Within r2SCAN meta-GGA, an O atom (bonded to 2 Ga and 1 Zn at 1.80 to 1.98 Å) in amorphous InGaZnO4 (cooled at 3 K/ps) (defect-free, quenched sample 5) (remark: such values missed their lab check; a learned potential made the glass; the sign means little, as η is near 1) is found to have a nuclear quadrupole coupling constant C_Q of ¹⁷O of 4.32 MHz and a ηQ of 0.98.